formula; symmetry; case; functional; result; observed
wurtzite cadmium telluride; P63mc; biaxially strained by +1% in the (11-20) plane; HSE; "a-axis length 4.661 angstrom; cell parameter along the c axis 7.674 angstrom; mass per unit volume 5.575 g cm⁻³; average nearest-neighbor distance ⟨dNN⟩ 2.848 angstrom; minimum distance from Cd to its nearest neighbors 2.848 angstrom; distance from Cd to its farthest first-shell neighbor 2.862 angstrom"; unstrained CdTe (wurtzite, P63mc): a = 4.57, c = 7.47 Å (298 K), density 5.9 g/cm³ (300 K)
In3Al3NP5; P3m1; ε_[1-100] = +1.5%, uniaxial; GGA-PBEsol; "energy relative to the unstrained structure 1.405 meV per atom; longitudinal stress in uniaxial tension (+) or compression (−) 1.508 GPa"; -
Ba2MgSb2; Cmc21; fixed Ba2MgBi2 cell; DFT-LDA; computed VBM–CBM gap 0.70 eV; -
MgZnO2; Cmmm; +1% biaxial strain in the (001) plane, other dimensions held; GGA-PBEsol; "energy relative to the unstrained structure 1.215 meV per atom; direction-averaged in-plane stress σip (positive for tension) 2.280 GPa"; -